Calculated properties

Ga3HgIr4 (P4/mmm) / MACE-MPA-0 (machine-learned potential) / mean atomic volume 15.1 Å³/atom
δ′-niobium mononitride (P63/mmc), uniaxial [11-20] strain of +3% / LAK / near-Fermi-level density of states (DOS, window half-width ≈ 0.2 eV) 0.169 states/eV per atom / Fermi-surface average of vF 4.703 10⁵ m/s
SnAu4 (I4/m) / GGA-PBEsol / E_f -0.06 eV per atom
GeSi4C (Imm2), uniaxial [010] strain of +2.4% / r²SCAN / theoretical energy gap 0.00 eV
B2PAs (I-42d) / GFN1-xTB (tight binding) / theoretical lowest direct bandgap 1.615 eV
PtAu (R-3m) / TPSS / E_f 0.02 eV per atom
Mg2GeSiO6 (Cc), uniaxial [001] strain of -2.4% / r²SCAN / ΔE vs. the undeformed cell 4.457 meV atom⁻¹ / uniaxial tensile stress (negative in compression) -5.372 GPa
Co4V2Si3Ge (Amm2) / r²SCAN / near-Fermi-level density of states (DOS, window half-width ≈ 0.2 eV) 0.744 states/eV per atom / spin polarisation of the electronic states near the Fermi level 20.78 % / largest local spin magnetic moment μ_spin 2.106 Bohr magnetons
Ge3Si3C4 (Imm2), +0.75% shear strain between [010] and [100] / r²SCAN / mean NN distance 1.958 Å / shortest bond length from C to its first coordination sphere 1.924 Å / distance from carbon to the furthest atom in its first coordination sphere 2.009 Å
Sc3HfAg4 (I4/mmm), I4/mmm order with 50% unlike pairs / r²SCAN / D_calc 7.791 g/cm^3 / mean NN distance 2.938 Å / unit-cell parameter a 4.840 Å / c-axis length 27.11 Å
BiZnRb (P4/nmm), using the KZnBi cell parameters / DFT-LDA / near-Fermi-level density of states (DOS, window half-width ≈ 0.2 eV) 0.097 states/eV per atom
SnCo6Cr (P4/mmm) / MS1 / magnetic moment 1.57 μB per atom
PtAlMn2 (P4/mmm) / HSE (remark: not the ground state) / magnetic moment 2.00 μB per atom
Mn4GeC2As (P-6m2) / r²SCAN / magnetic moment 1.15 μB per atom
Mg4RbSb3 (P4/mmm), uniaxial [001] strain of +1% / GGA-PBEsol / electron effective mass 0.36 m_e
Sn3Pd2 (P-3m1) / MACE-MPA-0 (machine-learned potential) / mean atomic volume 21.9 Å³/atom
C6H6Al2F2O4 (P-1) / r²SCAN+D4 / E_f -1.06 eV per atom
Cd5S2Se3 (I4/mmm) / GGA-PBEsol / E_f -0.49 eV per atom
Ti3SiGe (Cmcm) / optPBE-vdW / theoretical energy gap 0.00 eV
AuIn4Sb5 (R-3m) / r²SCAN+rVV10+SOC (remark: doubtful: it includes the strain energy of another functional's geometry) / E_f -0.06 eV per atom
Ga3In2P4Sb (Cm), uniaxial [010] strain of +1.2% / PET-OMat-S (machine-learned potential) / ΔE vs. the undeformed cell 0.939 meV atom⁻¹ / uniaxial tensile stress (negative in compression) 1.025 GPa
Xe (Fm-3m), started as R-3m / PET-OMat-S+D3(BJ) (machine-learned potential) / mean atomic volume 62.9 Å³/atom
Kr (P63/mmc), +2% uniaxial strain along [1-100] / r²SCAN+D3(BJ) / ΔE vs. the undeformed cell 0.274 meV atom⁻¹ / uniaxial tensile stress (negative in compression) 0.091 GPa
In2B2PAs3 (Cm), biaxially strained by -0.75% in the (010) plane / r²SCAN+rVV10 (remark: doubtful: the gap is so narrow that the bands may be crossed or inverted) / theoretical energy gap 0.05 eV